{"compound": "zinc-blende GaAs", "system": "nearest-neighbor N_As–Ga_As pair, in its lowest form at each charge", "method": "r2SCAN meta-GGA", "minimum principal component of the elastic dipole tensor, charge state -1, Fermi level at the valence band maximum (positive for expansion) [eV]": -13.8, "median eigenvalue of P_ij for q = -1 and E_F = E_v (positive = lattice expansion) [eV]": -10.8, "largest eigenvalue of the defect force-dipole tensor at charge -1, with the Fermi level at the valence band edge (positive when the defect expands the lattice) [eV]": -9.8}
{"compound": "Si2N2O", "space_group": "Cmc2_1, No. 36", "system": "Pt_i, in the lowest form on its migration path", "method": "GGA-PBEsol", "remark": "a rival form or path lies close; not checked against measurements", "lowest principal elastic dipole moment at charge 0 (positive sign: defect expands the lattice) [eV]": 1.5, "median of the three elastic dipole tensor eigenvalues for the defect with charge 0 (positive when the crystal tends to expand) [eV]": 4.2, "largest eigenvalue of the defect force-dipole tensor at charge 0 (positive when the defect expands the lattice) [eV]": 5.0}
{"compound": "rutile GeO2", "space_group": "P4_2/mnm, No. 136", "system": "nearest-neighbor Ga_Ge–As_Ge pair, in its lowest form at each charge", "method": "HSE06 hybrid DFT", "remark": "not checked against measurements", "lowest principal elastic dipole moment at charge 0 (positive sign: defect expands the lattice) [eV]": 2.1, "median of the three elastic dipole tensor eigenvalues for the defect with charge 0 (positive when the crystal tends to expand) [eV]": 2.3, "largest eigenvalue of the defect force-dipole tensor at charge 0 (positive when the defect expands the lattice) [eV]": 2.7}
{"compound": "beta-SiC", "system": "nearest-neighbor O_C–Al_Si pair, in its lowest form at each charge", "method": "DD-r²SCAN", "remark": "not checked against measurements", "minimum principal component of the elastic dipole tensor, charge state +1, Fermi level at the valence band maximum (positive for expansion) [eV]": 0.9, "median eigenvalue of P_ij for q = +1 and E_F = E_v (positive = lattice expansion) [eV]": 1.5, "largest eigenvalue of the defect force-dipole tensor at charge +1, with the Fermi level at the valence band edge (positive when the defect expands the lattice) [eV]": 1.5}
{"compound": "cubic BAs", "space_group": "F-43m", "system": "As on B's site next to As on B's site, in its lowest form at each charge", "method": "DD-r²SCAN", "remark": "not checked against measurements", "minimum principal component of the elastic dipole tensor, charge state +1, Fermi level at the valence band maximum (positive for expansion) [eV]": 21.1, "median eigenvalue of P_ij for q = +1 and E_F = E_v (positive = lattice expansion) [eV]": 32.5, "largest eigenvalue of the defect force-dipole tensor at charge +1, with the Fermi level at the valence band edge (positive when the defect expands the lattice) [eV]": 38.6}
{"compound": "baddeleyite (ZrO2)", "system": "nearest-neighbor Ta_Zr–Ge_Zr pair, in its lowest form at each charge", "method": "HSE06 hybrid DFT", "remark": "not checked against measurements", "minimum principal component of the elastic dipole tensor, charge state +1, Fermi level at the valence band maximum (positive for expansion) [eV]": -20.2, "median eigenvalue of P_ij for q = +1 and E_F = E_v (positive = lattice expansion) [eV]": -12.3, "largest eigenvalue of the defect force-dipole tensor at charge +1, with the Fermi level at the valence band edge (positive when the defect expands the lattice) [eV]": -1.9}
{"compound": "rhombohedral LaAlO3", "system": "nearest-neighbor V_La–F_O pair, in its lowest form at each charge", "method": "HSE06 hybrid DFT", "remark": "rough, as the host's stress is far from linear; not checked against measurements", "minimum principal component of the elastic dipole tensor, charge state -2, Fermi level at the valence band maximum (positive for expansion) [eV]": -7.1, "median eigenvalue of P_ij for q = -2 and E_F = E_v (positive = lattice expansion) [eV]": 0.8, "largest eigenvalue of the defect force-dipole tensor at charge -2, with the Fermi level at the valence band edge (positive when the defect expands the lattice) [eV]": 5.3}
{"compound": "zinc-blende InP", "space_group": "F-43m", "system": "Pd on In's site, in its lowest form at each charge", "method": "r2SCAN meta-GGA", "remark": "the spin is unsure", "minimum principal component of the elastic dipole tensor, charge state -1, Fermi level at the valence band maximum (positive for expansion) [eV]": -8.0, "median eigenvalue of P_ij for q = -1 and E_F = E_v (positive = lattice expansion) [eV]": -7.2, "largest eigenvalue of the defect force-dipole tensor at charge -1, with the Fermi level at the valence band edge (positive when the defect expands the lattice) [eV]": -1.4}
{"compound": "α-quartz SiO2", "system": "nearest-neighbor N_O–Mg_Si pair, in its lowest form at each charge", "method": "DD-r²SCAN", "remark": "the supercell may bias an open shell's anisotropy; not checked against measurements", "minimum principal component of the elastic dipole tensor, charge state +2, Fermi level at the valence band maximum (positive for expansion) [eV]": -4.7, "median eigenvalue of P_ij for q = +2 and E_F = E_v (positive = lattice expansion) [eV]": 0.2, "largest eigenvalue of the defect force-dipole tensor at charge +2, with the Fermi level at the valence band edge (positive when the defect expands the lattice) [eV]": 7.6}
{"compound": "α-Al2O3", "space_group": "R-3c, No. 167", "system": "nearest-neighbor La_Al–Hf_Al pair, in its lowest form at each charge", "method": "HSE06 hybrid DFT", "remark": "the supercell may bias an open shell's anisotropy; not checked against measurements", "minimum principal component of the elastic dipole tensor, charge state -1, Fermi level at the valence band maximum (positive for expansion) [eV]": 37.7, "median eigenvalue of P_ij for q = -1 and E_F = E_v (positive = lattice expansion) [eV]": 58.0, "largest eigenvalue of the defect force-dipole tensor at charge -1, with the Fermi level at the valence band edge (positive when the defect expands the lattice) [eV]": 67.1}
{"compound": "monoclinic HfO2", "system": "nearest-neighbor V_O–Ba_Hf pair, in its lowest form at each charge", "method": "DD-r²SCAN", "remark": "not checked against measurements", "lowest principal elastic dipole moment at charge 0 (positive sign: defect expands the lattice) [eV]": 7.4, "median of the three elastic dipole tensor eigenvalues for the defect with charge 0 (positive when the crystal tends to expand) [eV]": 11.6, "largest eigenvalue of the defect force-dipole tensor at charge 0 (positive when the defect expands the lattice) [eV]": 22.1}
{"compound": "cubic GaSb", "system": "nearest-neighbor V_Sb–Ga_Sb pair, in its lowest form at each charge", "method": "DD-r²SCAN", "remark": "not checked against measurements", "minimum principal component of the elastic dipole tensor, charge state -1, Fermi level at the valence band maximum (positive for expansion) [eV]": -15.6, "median eigenvalue of P_ij for q = -1 and E_F = E_v (positive = lattice expansion) [eV]": -5.4, "largest eigenvalue of the defect force-dipole tensor at charge -1, with the Fermi level at the valence band edge (positive when the defect expands the lattice) [eV]": -3.6}